crystal	space group	case	measured	theory	result
CoCuKO3	C2/c, no. 15	-	-	r2SCAN	theoretical density 4.20 g cm⁻³; atomisation energy per atom 4.16 eV per atom
Tl2Sb2S	R3m, no. 160	-	-	r2SCAN+rVV10	theoretical density 7.34 g cm⁻³; decomposition energy ΔEd (compound minus competing phases) 27 meV/atom; atomisation energy per atom 2.90 eV per atom; N(EF) 0.09 per eV per atom
NbRuO4	I4_1md, no. 109	-	-	r2SCAN	theoretical density 6.39 g cm⁻³; decomposition energy ΔEd (compound minus competing phases) 18 meV/atom; atomisation energy per atom 6.13 eV per atom; N(EF) 0.11 per eV per atom
Pd6Ge2P	P-6	-	-	r2SCAN	theoretical density 10.14 g cm⁻³; decomposition energy ΔEd (compound minus competing phases) 16 meV/atom; atomisation energy per atom 4.48 eV per atom; N(EF) 0.18 per eV per atom
Mo11K5O31	P1, no. 1	-	-	r2SCAN+U	theoretical density 4.83 g cm⁻³; N(EF) 0.07 per eV per atom
celestite (strontium sulphate)	-	-	density = 3.96 g/cm³ (288 to 298 K)	r2SCAN+rVV10	theoretical density 4.04 g cm⁻³; decomposition energy ΔEd (compound minus competing phases) -330 meV/atom; atomisation energy per atom 5.22 eV per atom
V2W3Si3C	P63/mcm	-	-	PBE	theoretical density 10.76 g cm⁻³; decomposition energy ΔEd (compound minus competing phases) 66 meV/atom; atomisation energy per atom 6.69 eV per atom; N(EF) 0.90 per eV per atom
Ti2BiKO6	Pmma, no. 51	-	K0.5Bi0.5TiO3 (alloy, tetragonal, P4mm): density = 5.77 g/cm³ (ceramic, 298 K, X-ray density, powder XRD Rietveld)	r2SCAN	theoretical density 5.61 g cm⁻³; atomisation energy per atom 5.63 eV per atom
Li12BaSr4	P-6m2	-	-	r2SCAN	theoretical density 1.69 g cm⁻³; atomisation energy per atom 1.63 eV per atom; N(EF) 0.702 per eV per atom
Be2Tl3Br11	R32, no. 155	-	-	r2SCAN+rVV10	theoretical density 5.48 g cm⁻³; decomposition energy ΔEd (compound minus competing phases) 43 meV/atom; atomisation energy per atom 2.75 eV per atom
PdSrO3	Pm-3m, no. 221	nonmagnetic calculation	-	r2SCAN	theoretical density 6.43 g cm⁻³; atomisation energy per atom 4.35 eV per atom; N(EF) 1.06 per eV per atom
Y3Pd2	R-3	-	-	r2SCAN	theoretical density 6.50 g cm⁻³; decomposition energy ΔEd (compound minus competing phases) 10 meV/atom; atomisation energy per atom 4.84 eV per atom; N(EF) 1.03 per eV per atom